Simulation summary

According to DFT (r2SCAN), a neutral nickel-on-boron antisite defect (NiB) (3-fold site) in CeNiB₄ (I4/mmm) (24-atom supercell, referenced to the pure elements) has a formation enthalpy of 1.69 eV.

At the DFT (PBEsol) level, a neutral tellurium-site vacancy (VTe) (next to 2 Cd, 2 Pb and 2 Sn) in Pb₃CdSn₂Te₆ (Pm) (24-atom supercell, referenced to the pure elements) shows a formation enthalpy of 1.93 eV.

At the r²SCAN+rVV10+SOC level, a neutral copper-on-rhodium antisite defect (CuRh) in Rh₄Cu₅ (I4/mmm) (in the rhodium-rich limit, using a cell of 27 atoms) shows a formation enthalpy of -0.16 eV.

According to WC, a neutral oxygen-site vacancy (VO) in BaMgO₂ (P3₁21) (36-atom supercell, referenced to the pure elements) (remark: doubtful: it includes the strain energy of another functional's geometry) has a formation enthalpy of 6.13 eV.

According to PET-OMat-S (machine-learned potential), a neutral silver-site vacancy (VAg) (site 5 of 7) in Ag₁₄GaSn (Amm2) (32-atom supercell, referenced to the pure elements) has a formation enthalpy of 0.81 eV.

According to TM, a neutral indium-site vacancy (VIn) in Rh₂NiInC (P4/mmm) (30-atom supercell, referenced to the pure elements) (remark: doubtful: it includes the strain energy of another functional's geometry) has a formation enthalpy of 2.43 eV.

According to hybrid DFT (HSE06), a neutral Ir vacancy (10-fold site) in SrIr6SiAs3 (P-6m2) (33-atom cell, from the pure elements) (remark: doubtful: it includes the strain energy of another functional's geometry) has a formation enthalpy of 0.93 eV.

At the DFT (r2SCAN) level, a neutral C interstitial in Ti4Ir3 (P63/m) (28-atom cell, Ti-rich) shows a formation enthalpy of -1.26 eV.